Calculated properties

According to r2SCAN, an O atom (bonded to 2 In and 1 Ga; 2.93 Å from the defect) at interstitial H (charge -1; as a hydroxyl; nearest metals In at 2.4 Å, Zn at 2.4 Å, In at 2.5 Å, Ga at 2.6 Å and In at 3.1 Å) in amorphous In-Ga-Zn oxide (In:Ga:Zn = 3:2:1) (remark: not checked against measurements; a learned potential made the glass; metals trap two of the electrons, and in HSE06 such forms are almost never as stable as charge +1; without the cell's charged background, about 0.2 eV higher per unit of positive charge; with the core hole its sign may differ) has an initial-state contribution to the O 1s binding energy shift from the average over O atoms in the defect-free film of -0.15 eV and an O 1s BE shift (initial state only, same atom, defective minus pristine) of -0.19 eV.